crystal, system, method, remark, result
"slab model of the tetragonal ZrO₂ (112) surface (P42/nmc, free-standing, 7 cation layers)", "orientation given in the axes of a 3.6 × 3.6 × 5.2 Å cell, both faces clean", r2SCAN+rVV10, the same calculation in HSE06 missed its lab check; the k-mesh can miss a band edge, bulk-referenced ionization potential (average of the two surfaces) 7.17 eV
unsupported 8-cation-layer (110) slab cleaved from ferroelectric o-Hf₀.₅Zr₀.₅O₂ (Pca21), "[001] polar axis, layer-by-layer Hf/Zr ordering, biaxial strain ε = +1.5%, adsorbate-free", r2SCAN+rVV10, not checked against measurements; the k-mesh can miss a band edge, mean IE of the two faces 5.99 eV; average electron affinity (EA) of the top and bottom surfaces 1.88 eV; calculated E_gap (counting any surface states) 4.1 eV
"freestanding Ga₂O₃ membrane with (001) faces and 6 cation layers, taken from the β polymorph (C2/m)", "orientation given in the axes of a 12.2 × 3.0 × 5.8 Å cell, both faces clean", r2SCAN+rVV10, the same calculation in HSE06 missed its lab check; the k-mesh can miss a band edge, bulk-referenced ionization potential (average of the two surfaces) 9.68 eV
a free-standing (-111) film of 5 cation layers cut from monoclinic (P21/c) HfO2, with 3 HCl taken up on each face per 44 Å² cell, r2SCAN+rVV10, the same calculation in HSE06 missed its lab check; sensitive to the arrangement of H; the k-mesh can miss a band edge, bulk-referenced ionization potential (average of the two surfaces) 8.71 eV